Calculated properties

Crystal  System  Theory  Remark  Result
methyl-terminated OSG (SiCOH) with Me/Si ≈ 0.33 (Si₃₀C₁₀O₅₅H₃₀ cell)  reaction Si-O + HBr → Si-Br + H-O of one molecule with one Si-O bond, local geometry of one 1.63 Å bond selected for low product-state energy: target Si linked to 3 O and 1 C, outgoing O to 2 Si with a bridging angle of 151°  transition-state theory on r2SCAN+rVV10  not checked against measurements; the glass is a bond-switching model; rough, as the saddle's unstable mode wasn't resolved; no tunnelling or back reaction  log10 of the prefactor in s⁻¹ (including the zero-point term, 25 °C) 11.2; log10 of the rate constant in s⁻¹ (once the molecule is beside the bond, 400 °C) 4.6; log10 of the rate per bond in s⁻¹ (in equilibrium with the gas at 1 bar, 400 °C) -3.4; log10 of the prefactor in s⁻¹ (including the zero-point term, 400 °C) 11.7; log10 of the rate constant in s⁻¹ (once the molecule is beside the bond, 900 °C) 7.7; log10 of the rate per bond in s⁻¹ (in equilibrium with the gas at 1 bar, 900 °C) 0.3
silicon-rich hydrogenated amorphous silicon nitride (SiN:H) with 13% H (modelled as Si52N56H16)  reaction Si-Si + HCl → Si-Cl + H-Si of one molecule with one Si-Si bond, at one 2.43 Å bond picked for a low transition state, with the attacked Si bonded to 3 N and 1 Si, and the leaving Si to 1 H, 2 N and 1 Si at angles of 106°, 110° and 117° to the bond  transition-state theory on r2SCAN+rVV10  not checked against measurements; the glass is a bond-switching model; the highest of 2 saddles; the attacked bond doesn't fully break; a higher saddle may lie on the way; no tunnelling or back reaction  log10 of the prefactor in s⁻¹ (including the zero-point term, 900 °C) 13.0